DFT results

rev-vdW-DF2 predicts that CH$_3$C(C)C(CH$_2$)CH$_2$ adsorbed on the Ru(10$\bar{1}$5) surface has a d$_{min}$(C–Ru), adsorbate C to surface Ru of 2.00 Å and a d$_{max}$(C-C) within the adsorbate of 1.51 Å.